crystal, symmetry, system, method, remark, ΔHf [eV atom⁻¹]
Ta4CoP, P4/mcc, -, HSE06, doubtful: it includes the strain energy of another functional's geometry, -0.47
BiInO3, R3c, -, HSE06, -, -1.38
Y2S2Se, No. 71, -, PBEsol, -, -2.07
In2GaPSb2, No. 156, -, PBEsol, -, -0.09
SnGe2Se2Te, Cmc21, -, HSE06, -, -0.18
Ti2WC2, No. 160, -, r²SCAN+SOC, doubtful: it includes the strain energy of another functional's geometry, -0.76
ZrRhAu, No. 107, -, HSE06, doubtful: it includes the strain energy of another functional's geometry, -0.80
SrMgPdGe2, I-4m2, -, HSE06, doubtful: it includes the strain energy of another functional's geometry, -0.65
Sr2NiGe, No. 160, -, HSE06, doubtful: it includes the strain energy of another functional's geometry, -0.39
AgAu3Cu2Ga4, No. 38, -, PBEsol, doubtful: it relaxed to a cell whose proportions differ from the given one's by over 8%, -0.09
β-Mn3Al9Si, -, -, SOGGA11, doubtful, -0.28
NbCo4Al5, P4/mmm, -, MACE-MPA-0 (machine-learned potential), -, -0.55
Sc3Zn4SnSi, P-6, -, rMS-RPBEl, -, -0.51
WSTe, No. 216, -, MACE-MPA-0 (machine-learned potential), -, -0.46
Ca3Pd2Ag7, No. 166, -, PET-OMat-S (machine-learned potential), -, -0.31
Ba8Te2SeSI4, No. 71, -, PBEsol, -, -1.74
TaNb5Co7, No. 160, -, r²SCAN, -, -0.07
VSiTe, No. 129, "nanosheet, 1 layer", HSE06+D3(BJ), doubtful: it includes the strain energy of another functional's geometry, -0.28
MnPdS2, No. 166, -, N12, doubtful: it includes the strain energy of another functional's geometry, -0.30
Pd3Au3Cu2, No. 71, -, r²SCAN, -, -0.14
TiIrSi, No. 62, -, PBEsol, -, -1.04
Sr2P, No. 227, -, PBEsol, -, -0.87
Cu4In5Sn3, I-42m, -, PBEsol, -, -0.04
TaNb2Ag6, No. 166, -, LDA, doubtful: it includes the strain energy of another functional's geometry, 0.21